DFT results

Zn2SeTe, sheet
functional: HSE06
remark: doubtful: this k-mesh is coarse for a metal
vacuum work function: 4.56 eV

NbPtS₂Se₂, two-dimensional structure
functional: PBE
vacuum work function: 4.98 eV

TaSe₂, two-dimensional structure, +1.5% uniaxial strain along a shortest lattice vector
functional: PBEsol
vacuum work function: 5.45 eV

NbMoO₄, two-dimensional structure
functional: PBE
vacuum work function: 7.78 eV

Bi₃P₄, two-dimensional structure, on the lattice of Bi3Se4
functional: PBE
vacuum work function: 5.62 eV

HfZrSe3Te, sheet
functional: RPBE
vacuum work function: 4.83 eV

TaSnS₂Se₂, two-dimensional structure, +1.6% biaxial strain in its plane
functional: LDA
remark: doubtful
vacuum work function: 5.51 eV

HfSnSSe₃, two-dimensional structure
functional: PBE
vacuum work function: 5.90 eV

WPI, two-dimensional structure, +1.5% biaxial strain in its plane
functional: r2SCAN
remark: doubtful
vacuum work function: 3.22 eV

ordered VSe₁.₅Te₀.₅, two-dimensional structure, -2.4% biaxial strain in its plane
functional: HSE06
remark: doubtful: the run may have ended in a false, metastable or unconverged electronic or spin state
vacuum work function: 4.63 eV

ordered Zr₀.₅Ti₀.₅Se₂, two-dimensional structure, +1% biaxial strain in its plane
functional: LDA
remark: doubtful: the k-mesh, or the interpolation on it, may be too coarse
vacuum work function: 5.46 eV

Mn₂AsPSe₆, two-dimensional structure, on the lattice of Mn2AsPS6
functional: r2SCAN+rVV10
remark: doubtful: a control may not isolate what it is meant to, or may not be quite as described
vacuum work function: 4.85 eV

Pt2STe, sheet, -1% uniaxial strain along a shortest lattice vector
functional: PBEsol
remark: doubtful
vacuum work function: 4.61 eV

NbWS₄, two-dimensional structure, -2% uniaxial strain in its plane, at right angles to a shortest lattice vector
functional: PBEsol
vacuum work function: 5.93 eV

ordered NbSeS₀.₅Te₀.₅, two-dimensional structure
functional: HSE06
remark: doubtful: this k-mesh is coarse for a metal
vacuum work function: 5.44 eV

TaS₂, two-dimensional structure, on the lattice of HfS2
functional: PBEsol
vacuum work function: 5.25 eV

Ta2Te3Se, sheet
functional: PBE
remark: doubtful
vacuum work function: 4.51 eV

Re2VS4Se2, sheet, +1% biaxial strain in its plane
functional: PBEsol
remark: doubtful
vacuum work function: 4.10 eV

VNbS4, sheet, -2% uniaxial strain along a shortest lattice vector
functional: LDA
remark: doubtful
vacuum work function: 6.11 eV

ZrSnTe4, sheet
functional: PBE
vacuum work function: 5.15 eV

TiSe2, sheet
functional: r2SCAN
remark: doubtful
vacuum work function: 5.43 eV

In₂Te₃, two-dimensional structure
functional: PBEsol+D3(BJ)
vacuum work function: 5.17 eV

FeCl₂, two-dimensional structure
functional: PBEsol
vacuum work function: 5.28 eV

ZrSeTe, two-dimensional structure
functional: PBE
remark: doubtful
vacuum work function: 4.87 eV